Within LAK on r2SCAN geometries, an In atom (bonded to 5 O; 3.97 Å from the defect) at interstitial H (charge -1; as H on metal; nearest metals Zn at 1.6 Å, Zn at 1.7 Å, Ga at 2.7 Å, Zn at 3.1 Å and In at 3.1 Å) in underdense amorphous InGaZnO4 of density 5.24 g/cm³ (remark: such values missed their lab check, which had only other elements; a learned potential made the glass; usually not the lowest form at this charge) is found to have a quadrupole coupling C_Q of ¹¹⁵In of -338 MHz. Within HSE06//r2SCAN+rVV10, the reaction OH(surface) + HF(g) → F(surface) + H2O(g) on rearranged model of amorphous SiO2 with OH termination in which fluorine replaces 1.4 OH groups per square nanometer (periodic surface cell, 1.45 nm² in area) (remark: not checked against measurements; one patch of a glass that a learned potential made) is found to have a mean reaction energy (from zero up to this coverage) of -0.38 eV and a mean reaction energy (from 0.7 per nm² up to this coverage) of -0.37 eV.